First-principles data

a freestanding (-101)-oriented monoclinic ZrO2 (P21/c) thin film with a thickness of 3 cation layers (pristine surface) was studied in r2SCAN+rVV10 (remark: not checked against measurements; the film left that phase as it relaxed, and what it became depends on the search), where its surface excess stress per side of the slab, parallel to the 5.23 Å cell axis (negative if compressive) equals -2.45 N/m, its excess stress per surface transverse to the 5.23 Å cell edge (positive values tensile) equals 2.67 N/m and its unsigned excess shear stress τ per film face along the cell's 5.23 Å side equals 0.11 N/m.